Q: What does HSE06 give for 2H-WSe2 (space group P63/mmc) (+2.25% shear strain between [1-100] and [11-20])?
A: The optical absorption threshold at 10 per micron is 2.188 eV, the R(589 nm) is 38.24 %, the refractive index at 589 nm is 4.225, the 589 nm extinction coefficient is 0.257, the refractive index at 193 nm is 2.451 and the 193 nm extinction coefficient is 2.705.
In the lab, unstrained WSe2 (P63/mmc) shows a refractive index of 4.5 (at 589 nm, only one index listed).

Task: estimate the r2SCAN+D3(BJ) result for P2S3 (space group Pnma).
Answer: optical absorption threshold at 10 per micron 1.839 eV, refractive index at 193 nm 1.626 and 193 nm extinction coefficient 1.822

Q: What does HSE06 give for HfTiFe3Sb2 (space group R3m) (on the lattice of HfTiFe3As2)?
A: The optical absorption threshold at 10 per micron is 2.304 eV, the R(589 nm) is 44.92 %, the refractive index at 589 nm is 5.056, the 589 nm extinction coefficient is 0.193, the refractive index at 193 nm is 1.936 and the 193 nm extinction coefficient is 2.416.

Q: What does HSE06 give for ordered KTa0.25Nb0.75N2 (space group P-4)?
A: The optical absorption threshold at 10 per micron is 3.438 eV, the R(589 nm) is 18.65 %, the refractive index at 589 nm is 2.520, the 589 nm extinction coefficient is 0.000, the refractive index at 193 nm is 2.097 and the 193 nm extinction coefficient is 0.860.